rev-vdW-DF2 on r2SCAN+rVV10 geometries predicts that the reaction Si-O + H2S → Si-SH + H-O of one molecule with one Si-O bond in PSG with a 1:8 P:Si atomic ratio (modeled as Si32P4O74) (for one 1.63 Å Si–O bond selected for low product energy, attacked Si coordinated by 4 O, leaving O by 2 Si, Si–O–Si angle 137°) (remark: barely checked against measurements; the glass is a bond-switching model; probably about 0.2 eV too low, to judge by coupled cluster on molecules) has a transition state energy ETS (referenced to the free gas and pristine glass) of 2.61 eV and a ΔE‡ relative to the molecule's lowest minimum beside the bond of 3.03 eV.